DFT results

crystal; system; functional; remark; result
amorphous In-Zn-O with In:Zn = 1:3; "In atom (neighbours O at 2.12, 2.19, 2.20, 2.20, 2.24 and 2.33 Å; nearest metal Zn at 2.96 Å; 4.71 Å from the defect) at an O vacancy holding two H (charge +1; as two H on metals; the missing O was bonded to 4 Zn; nearest metals Zn at 1.7 Å, Zn at 2.0 Å, Zn at 2.5 Å, Zn at 3.2 Å and Zn at 3.5 Å)"; HSE06 on r2SCAN geometries; "a learned potential made the glass; the structure isn't a minimum in HSE06; this form is never the stable one in HSE06"; "atomic s spin population ρ_s in the PAW sphere -0.001 electrons; p spin population ρ_p inside the atom's PAW sphere -0.001 electrons; d-orbital spin population in the atom's PAW sphere 0.000 electrons"
amorphous Ga-Zn-O with Ga:Zn = 1:1; "Zn atom (neighbours O at 1.94, 1.97, 1.97 and 2.04 Å; nearest metal Zn at 2.97 Å; 2.79 Å from the defect) at interstitial H (charge 0; as H on metal; nearest metals Zn at 1.8 Å, Zn at 1.9 Å, Zn at 2.2 Å, Zn at 2.6 Å and Zn at 2.8 Å)"; r²SCAN; "a learned potential made the glass; the structure isn't a minimum in HSE06; this form is never the stable one in HSE06"; "atomic s spin population ρ_s in the PAW sphere -0.001 electrons; p spin population ρ_p inside the atom's PAW sphere -0.001 electrons; d-orbital spin population in the atom's PAW sphere 0.002 electrons"
amorphous indium gallium zinc oxide with an atomic ratio of In:Ga:Zn = 2:1:3; "Zn atom (neighbours O at 1.92, 1.95, 1.96 and 2.03 Å; nearest metal Zn at 2.87 Å; 4.13 Å from the defect) at an O vacancy (charge +1; the missing O was bonded to 1 In and 2 Zn; nearest metals Zn at 1.5 Å, In at 2.0 Å, Zn at 2.6 Å, Zn at 3.3 Å and Zn at 3.4 Å)"; HSE06 on r2SCAN geometries; "a learned potential made the glass; it may ionize in a larger cell; this form is never the stable one in HSE06"; "atomic s spin population ρ_s in the PAW sphere 0.007 electrons; p spin population ρ_p inside the atom's PAW sphere 0.007 electrons; d-orbital spin population in the atom's PAW sphere 0.003 electrons"
amorphous In-Ga-O with In:Ga = 1:5; "Ga atom (neighbours O at 1.82, 1.89 and 1.91 Å; nearest metal Ga at 2.89 Å; 1.87 Å from the defect) with the most spin in its sphere at an O vacancy (charge +1; the missing O was bonded to 4 Ga; nearest metals Ga at 1.9 Å, Ga at 2.1 Å, Ga at 2.4 Å, Ga at 2.4 Å and Ga at 3.2 Å)"; r²SCAN; "a learned potential made the glass; this form is never the stable one in HSE06"; "atomic s spin population ρ_s in the PAW sphere 0.127 electrons; p spin population ρ_p inside the atom's PAW sphere 0.112 electrons; d-orbital spin population in the atom's PAW sphere 0.009 electrons"
a-InGaZnO4; "In atom (neighbours O at 2.02, 2.08, 2.13, 2.25 and 2.30 Å; nearest metal Zn at 2.98 Å; 5.04 Å from the defect) at an O vacancy (charge +1; the missing O was bonded to 1 In, 1 Ga and 1 Zn; nearest metals Ga at 1.9 Å, Zn at 2.3 Å, In at 2.5 Å, Zn at 3.2 Å and In at 3.4 Å)"; HSE06 on r2SCAN geometries; "a learned potential made the glass; it may ionize in a larger cell; this form is never the stable one in HSE06"; "atomic s spin population ρ_s in the PAW sphere 0.009 electrons; p spin population ρ_p inside the atom's PAW sphere 0.004 electrons; d-orbital spin population in the atom's PAW sphere 0.001 electrons"
amorphous In-Ga oxide (In:Ga = 1:1); "In atom (neighbours O at 2.03, 2.07 and 2.08 Å; nearest metal Ga at 2.93 Å; 1.49 Å from the defect) with the most spin in its sphere at an O vacancy (charge +1; the missing O was bonded to 1 In and 2 Ga; nearest metals In at 1.5 Å, Ga at 1.8 Å, Ga at 3.5 Å, Ga at 3.5 Å and In at 3.5 Å)"; HSE06 on r2SCAN geometries; "a learned potential made the glass; this form is never the stable one in HSE06"; "atomic s spin population ρ_s in the PAW sphere 0.089 electrons; p spin population ρ_p inside the atom's PAW sphere 0.091 electrons; d-orbital spin population in the atom's PAW sphere 0.013 electrons"
amorphous In-Ga oxide (In:Ga = 2:1); "In atom (neighbours O at 2.03, 2.07, 2.16, 2.19 and 2.21 Å; nearest metal Ga at 2.96 Å; 2.46 Å from the defect) at an O vacancy (charge +1; the missing O was bonded to 4 In; nearest metals In at 2.1 Å, In at 2.2 Å, In at 2.4 Å, In at 2.5 Å and Ga at 3.4 Å)"; r²SCAN; "a learned potential made the glass; it may ionize in a larger cell; this form is never the stable one in HSE06"; "atomic s spin population ρ_s in the PAW sphere 0.007 electrons; p spin population ρ_p inside the atom's PAW sphere 0.003 electrons; d-orbital spin population in the atom's PAW sphere 0.001 electrons"
amorphous Ga-Zn oxide (Ga:Zn = 1:2); "O atom (neighbours Zn at 1.93 Å (which has 4 O), Zn at 1.97 Å (4 O), Ga at 1.99 Å (3 O), Zn at 2.28 Å (5 O); 2.59 Å from the defect) at an O vacancy (charge +1; the missing O was bonded to 1 Ga and 2 Zn; nearest metals Ga at 1.7 Å, Zn at 2.0 Å, Zn at 2.3 Å, Ga at 3.2 Å and Ga at 3.5 Å)"; r²SCAN; "a learned potential made the glass; this form is never the stable one in HSE06"; "atomic s spin population ρ_s in the PAW sphere 0.006 electrons; p spin population ρ_p inside the atom's PAW sphere 0.060 electrons"